crystal & space group & case & theory & remark & WF [eV] \\
\hline
Cu$_{7}$GaSi$_{2}$ (100) & I4/mmm, tetragonal & 4.0 Å film & DFT (r2SCAN) & doubtful & 4.61 \\
cobaltous chromate (110) & Cmcm, orthorhombic & 8.9 Å film & DFT (PBEsol) & doubtful & 4.74 \\
Zr$_{2}$AlC (11-20) & R-3m, rhombohedral & 6.6 Å film & DFT (PBEsol) & - & 3.14 \\
Ti3SiC & Pnma & (001) surface, 5.9 Å film & hybrid DFT (HSE06) & - & 4.11 \\
Nb$_{5}$Cr$_{4}$Fe (110) & P4/mmm, tetragonal & 6.5 Å film & HSE03 & - & 4.48 \\
YAgSn (10-10) & P6$_{3}$mc, hexagonal & 8.1 Å film & WC & - & 4.24 \\
Hf$_{6}$NO (10-10) & R-3, rhombohedral & 8.0 Å film & HISS & - & 3.25 \\
Y6Rh5Ga & Immm & (001) surface, 21.7 Å film & N12 & - & 3.05 \\
Ag$_{2}$Al$_{3}$ (0001) & R-3m, rhombohedral & 10.8 Å film & hybrid DFT (HSE06) & - & 4.39 \\
ScZrPSe (11-20) & R3m, rhombohedral & 7.3 Å film & HISS & - & 3.39 \\
CaMgAu$_{2}$ (10-10) & R-3m, rhombohedral & 9.4 Å film & hybrid DFT (HSE06) & - & 3.24 \\
Sn$_{3}$BiTe$_{4}$ (10-10) & R-3m, rhombohedral & 5.3 Å film & DFT (r2SCAN) & - & 3.88 \\
CaY$_{4}$Rh$_{5}$ (101) & P4/mmm, tetragonal & 10.0 Å film & optB88-vdW & - & 3.29 \\
V9Mo & C2/m & (100) surface, 12.2 Å film & DFT (r2SCAN) & - & 3.91 \\
MgScCu$_{2}$ (110) & Fm-3m, cubic & 4.5 Å film & DFT (r2SCAN) & - & 3.61 \\
SrCuO$_{4}$ (001) & P-1, triclinic & 18.4 Å film & DFT (r2SCAN) & - & 5.05 \\